First-principles data

* gas-phase dissociative electron attachment e⁻ + SiHMeCl2 → SiHMeCl + Cl⁻: CCSD(T)//ωB97X-D3(BJ) (remark: not checked against measurements) thermochemical threshold energy at 0 K 1.31 eV
* gas-phase dissociative electron attachment e⁻ + Al(Me-amd) → Al + Me-amd⁻, Me-amd: N,N'-dimethylacetamidinato: ωB97M-V//ωB97X-D3(BJ) (remark: not checked against measurements) thermochemical threshold energy at 0 K 2.72 eV
* reaction GeF2(g) + e⁻ → GeF⁺(g) + F⁻(g) + e⁻: B2GP-PLYP-D3(BJ)//ωB97X-D3(BJ) (remark: not checked against measurements) thermochemical threshold energy at 0 K 9.75 eV
* gas-phase reaction e + ZnS → Zn⁺ + S + 2e: PBE0-D3(BJ)//ωB97X-D3(BJ) (remark: not checked against measurements) thermochemical threshold energy at 0 K 10.70 eV
* gas-phase dissociative ionization e⁻ + SbCl2(NHMe) → SbCl2 + NHMe⁺ (rearranged) + 2 e⁻: PBE0-D3(BJ)//ωB97X-D3(BJ) (remark: not checked against measurements) thermochemical threshold energy at 0 K 8.63 eV
* gas-phase dissociative electron attachment e⁻ + Ru(CO)(PMe3) → Ru(PMe3)⁻ + CO: ωB97M-V//ωB97X-D3(BJ) (remark: not checked against measurements; far from the other functionals; a ground state's spin is unsure; spin-contaminated) thermochemical threshold energy at 0 K 1.62 eV
* reaction CF2I2(g) + e⁻ → CF2I⁺(g) + I⁻(g) + e⁻: CCSD(T)//ωB97X-D3(BJ) (remark: not checked against measurements) thermochemical threshold energy at 0 K 7.11 eV
* electron-impact cracking of SF3Br gas to SF2Br⁺ + F + 2e⁻: ωB97M-V//ωB97X-D3(BJ) (remark: not checked against measurements) thermochemical threshold energy at 0 K 11.73 eV
* gas-phase electron-impact dissociative ionization e + FeBr2(CO) → FeBr2⁺ + CO + 2e: B2GP-PLYP-D3(BJ)//ωB97X-D3(BJ) (remark: not checked against measurements) thermochemical threshold energy at 0 K 10.37 eV
* gas-phase dissociative ionization e⁻ + CuF(dmap) → CuF + dmap⁺ (rearranged) + 2 e⁻, dmap: 1-dimethylamino-2-propoxo: ωB97M-V//ωB97X-D3(BJ) (remark: not checked against measurements) thermochemical threshold energy at 0 K 8.16 eV
* gas-phase ion-pair formation e⁻ + Zr(OMe)4 → Zr(OMe)3⁺ + OCH3⁻ + e⁻: PBE0-D3(BJ)//ωB97X-D3(BJ) (remark: not checked against measurements) thermochemical threshold energy at 0 K 9.14 eV
* F⁺ fragment ion production via e⁻ + CF2Cl2 → CFCl2 + F⁺ + 2e⁻ in the gas phase: ωB97M-V//ωB97X-D3(BJ) thermochemical threshold energy at 0 K 22.37 eV
* electron-induced heterolytic cleavage C2H5F → CH2FCH2⁺ + H⁻ with isomerization of the cation in the gas phase, parent molecule: fluoroethane: CCSD(T)//ωB97X-D3(BJ) (remark: not checked against measurements) thermochemical threshold energy at 0 K 11.38 eV
* dissociative electron attachment to gas-phase AlCl2(OH) forming OH⁻ and AlCl2: r2SCAN-D4//ωB97X-D3(BJ) (remark: not checked against measurements) thermochemical threshold energy at 0 K 3.61 eV
* gas-phase dissociative electron attachment e⁻ + ZnEt2 → ZnEt + C2H5⁻: PBE0-D3(BJ)//ωB97X-D3(BJ) (remark: not checked against measurements) thermochemical threshold energy at 0 K 3.04 eV
* gas-phase dissociative ionization e⁻ + GaH2Me → GaHMe⁺ + H + 2 e⁻: ωB97M-V//ωB97X-D3(BJ) (remark: not checked against measurements) thermochemical threshold energy at 0 K 9.80 eV